Calculated properties

Formula & Case & Functional & Shortest As-Ni distance from the solute [Å] & Shortest As-Si distance from the solute [Å] & Bader charge of the As solute [e] & Voronoi volume of the As solute [Å³] \\
\hline
As replacing Si at the (110) twin boundary in NiSi with the MnP structure & most favorable segregation site, 1 solute per 0.68 nm² & r2SCAN meta-GGA & 2.31 & 2.65 & -0.22 & 13.1 \\